Simulation summary

r2SCAN, with independent particles predicts that rhombohedral Co3Te8 (R-3, #148) has a film extinction coefficient at 193 nm of 1.59 and a film n at 193 nm of 1.75. r2SCAN, with independent particles gives monoclinic Ca4Ge4In (C2/c, #15) a film extinction coefficient at 193 nm of 1.88 and a film n at 193 nm of 1.12.